Calculated properties

r2SCAN+rVV10 gives tetragonal SnPb<sub>2</sub>BaTe<sub>4</sub> (#123) a directional harmonic mean hole mass ⟨1/m<sub>h</sub>*⟩⁻¹ of 0.209 m_0.
HSE06+BSE predicts that tetragonal SnHfO<sub>4</sub> (#119) (under biaxial strain of +1.6% in the (110) plane) has an electron–hole binding energy of the lowest direct excitonic state of 0.419 eV, a lowest optically allowed excitonic transition energy of 4.503 eV and a n<sub>BSE</sub>(589 nm) of 2.053.